rocksalt quicklime, temperature: 300, bands: hse06, carriers: holes, doping: 19
functional: r²SCAN's bands fitted to HSE06's (with spin-orbit coupling)
Eg of the adopted band structure in HSE06 with spin-orbit interaction: 5.30 eV

Sr2AuTaO6 (space group I4/m)
functional: r2SCAN meta-GGA
ρ_calc: 7.88 g/cm3
signed distance to the hull of all other phases (positive above): 127 meV atom⁻¹
cohesive energy of the solid: 5.66 eV atom⁻¹